## Al [#225], He bound to a monovacancy, helium with 12 Al in its first coordination shell
r2SCAN results
Bader charge of He: -0.10 e
Bader volume of He: 6.3 Å³

## WC [#187], He at an interstitial site, most stable position, He coordination: 3 W + 6 C
r2SCAN results
Bader charge of He: -0.09 e
Bader volume of He: 3.0 Å³

## one helium atom introduced into the amorphous Ti35Si22N43 structure, in one cell, at the most stable site, with nearby atoms N 2.47, Ti 2.49, N 2.58, N 2.60, N 2.66, Si 2.69, Si 2.75, N 2.76, N 2.76, Si 2.78, Ti 2.90, Ti 2.97, Ti 3.10, Ti 3.14 Å away
r2SCAN results
remark: a learned potential made the glass
Bader charge of He: -0.06 e
rough partial volume of He: 1.7 Å³
change in the cell's magnetic moment on adding He: -0.09 μB
largest displacement of a host atom (one of Si): 0.07 Å

## W [Pm-3n], interstitial He, another low site, He next to 4 W, 1.79 Å from the nearest ideal W site
r2SCAN results
Bader charge of He: -0.19 e
Bader volume of He: 3.3 Å³

## an extra He atom in amorphous Ta4N5, in one cell, at the highest saddle of the easiest endless path, with nearby atoms N 1.88, N 1.88, N 1.90, Ta 1.98, Ta 2.44, Ta 2.48 Å away
r2SCAN results
remark: a learned potential made the glass
Bader charge of He: -0.08 e
rough partial volume of He: 6.0 Å³
largest displacement of a host atom (one of N): 0.26 Å

## GeO2 in non-crystalline form, one He atom, static, min.-energy site, 1 cell, d(center–nearest atom) = 3.21 Å in pristine glass, min. contact d(He···O) = 3.21 Å
r2SCAN+rVV10 results
remark: a learned potential made the glass
Bader charge of He: -0.01 e
largest displacement of an atom of the glass: 0.02 Å
strain energy of the glass: 0.00 eV